DFT results

## indium(II) sulfide (No. 58)
r2SCAN results
heat of formation: -0.70 eV/atom
lab value: formation enthalpy -133.9 kJ/mol (298 K)

## Mn3OF5 (No. 12)
Boltzmann equation in r2SCAN+U results
remark: without scattering by spins
r2SCAN+U anisotropy ratio (max/min) of the lattice thermal conductivity at 300 K: 1.48
smallest principal value of the r2SCAN+U lattice thermal conductivity tensor at 300 K: 4.12 W m⁻¹ K⁻¹
r2SCAN+U BTE lattice thermal conductivity κ_lat at 300 K, averaged over x, y and z: 4.90 W m⁻¹ K⁻¹

## AgCuHgSiS4 (No. 82), (001) surface
r2SCAN results
specific surface energy: 0.33 J/m^2

## Y3GaO6 (Cmc21)
r2SCAN0, of the electrons alone, at long wavelengths results
optical anisotropy Δn: 0.034
refractive index (RI): 1.872